Calculated properties

r2SCAN gives the Mo_Ru + O_i defect complex in Ru (P63/mmc) (96-site supercell, 1.92 Å apart, sharing no host neighbours, O beside 3 Ru) a change in the relaxation volume on pairing of -0.2 Å³, a largest displacement of a host atom of 0.38 Å, a Bader charge of Mo of 1.03 e, a shortest Mo-Ru distance of 2.53 Å, a displacement of Mo off the lattice site of 0.23 Å and a Bader charge of O of -1.02 e.

transition-state theory with Eckart tunneling on ωB97M-V//ωB97X-D3(BJ) predicts that the gas-phase silylation MoO2I2 + SiHCl3 → MoO2(SiCl3)I + HI (remark: not checked against measurements) has a log10 of the rate constant in cm³ molecule⁻¹ s⁻¹ (100 °C, high-pressure limit) of -38.1, a log10 of the rate constant in cm³ molecule⁻¹ s⁻¹ (200 °C, high-pressure limit) of -33.2, a log10 of the rate constant in cm³ molecule⁻¹ s⁻¹ (300 °C, high-pressure limit) of -29.9 and a log10 of the rate constant in cm³ molecule⁻¹ s⁻¹ (400 °C, high-pressure limit) of -27.6.